DFT results

Mn5Si3-type Zr5Si3 (P63/mcm), Cd substituting for Zr (15-fold site), 1 in 20 by HSE06 -> substitution energy 2.10 eV
MgZn3S2Se2 (P3m1), neutral Se-on-S antisite (site 2 of 4), 64-atom cell, from the pure elements by r2SCAN -> formation energy E$_f$ 0.24 eV
Au$_2$TiZn$_2$(001) (Cmcm, orthorhombic), 8.6 Å film by PBEsol -> E$_{vac}$ − E$_F$ 4.57 eV
MoTi(100) (Pmmn, orthorhombic), 4.4 Å film by PET-OMat-S (machine-learned potential) -> E$_{surf}$ 2.03 J/m²